Crystal	System	Method	Total spin-up minus spin-down population of the O atoms [electrons]	Total spin-up minus spin-down population of the Sn atoms [electrons]	Total spin-up minus spin-down population of the Zn atoms [electrons]
tetragonal rutile SnO2	Zn substituting for Sn, spin-1/2 center with charge -1, near-Cs symmetry	r²SCAN on HSE06 geometries	1.02	-0.02	0.00